| formula | symmetry | theory | average transition energy of the F-center absorption band at the EOM-CCSD level [eV] | lowest F-center absorption energy (EOM-CCSD) [eV] | F-center band splitting (EOM-CCSD) [eV] |
|---|---|---|---|---|---|
| ordered CaSe0.2S0.8 | I4/mmm, tetragonal | EOM-CCSD | 3.27 | 3.15 | 0.19 |